Simulation summary

r2SCAN predicts that substitutional Ru on Si sites at the (131) twin boundary of C54-TiSi2 (0.73 nm² of boundary area per solute atom, cell axes in order of increasing length a, b, c) (remark: not checked against measurements) has a Rice-Wang strengthening energy per solute atom (positive = strengthening, negative = embrittling), solute in its most stable site on either fracture surface of 0.20 eV, a change in work of separation per area, solute in the most favourable surface site on either side of the fracture of 0.04 J/m² and a fracture-surface segregation energy, lowest over the sites of both surfaces, relative to substitutional solute in bulk TiSi2 (negative = attractive) of -1.24 eV.
PBEsol predicts that Ge at the Σ5 symmetric tilt grain boundary with [001] tilt axis and (210) GB plane in bcc Mo (area per solute atom of 0.89 nm²) (remark: only its sign in r2SCAN was checked against measurements) has an effect of solute on work of separation, per solute atom, Rice-Wang (positive = cohesion-enhancing, negative = embrittling), without solute rearrangement to other surface sites of -1.23 eV.